First-principles data

Formula; Symmetry; Functional; Remark; net magnetic moment μ [μB per atom]
Ag₂AlBS₄; I4̄, No. 82; DFT-HSE06; -; 0.00
CaCu5-type LaNi₅; -; DFT-r2SCAN; -; 0.30
K₃NaSn₃Se₈; P4/nbm, No. 125; r2SCAN+rVV10; -; 0.00
LiCa₂FeN₂; P4₂/mnm, No. 136; DFT-r2SCAN; -; 0.00
hexagonal DyInO₃; -; r2SCAN+rVV10; 4f moments left out; 0.00
post-perovskite CaRhO₃; -; DFT-r2SCAN; the magnetic order is undecided; 0.20
Rb2GeS3; C2/m; DFT-HSE06; -; 0.00
Rb2GeTeO6; R3; DFT-r2SCAN; -; 0.00
YBiO₄; P2₁/c, No. 14; r2SCANh; -; 0.00
Hf₂AsO₂; I4/mmm, No. 139; DFT-r2SCAN; -; 0.00
Li₃ZnAl₂; P2₁/m, No. 11; DFT-r2SCAN; -; 0.00
HgP; R3̄m, No. 166; DFT-r2SCAN; -; 0.00
Ca₂In₃Sn₃; Pmmm, No. 47; DFT-r2SCAN; -; 0.00
Ti₈O₁₃; P1̄, No. 2; DFT-HSE06; -; 0.00
Ba2YbTaO6; Fm-3m; DFT-r2SCAN; the magnetic order is undecided; 0.10
ZnSc₃N₂; P6₃/mmc, No. 194; DFT-r2SCAN; -; 0.03
TiNiP₂; P6₃/mmc, No. 194; DFT-r2SCAN; -; 0.00
Rb₂Te₂; P6̄2m, No. 189; r2SCAN+D3; -; 0.00
GaGe₂As; I4̄2d, No. 122; r2SCAN+rVV10; -; 0.00
HfFe₄P₂; P4₂/mnm, No. 136; DFT-r2SCAN; -; 1.31
InHf4N3; P-6m2; DFT-r2SCAN; -; 0.00
Li₃Pd₄Sb; I4/mmm, No. 139; r2SCAN+rVV10; -; 0.00
TaRuB; Pmma, No. 51; DFT-r2SCAN; -; 0.00
SnSiO₃; R3̄, No. 148; HSE06+D3; -; 0.00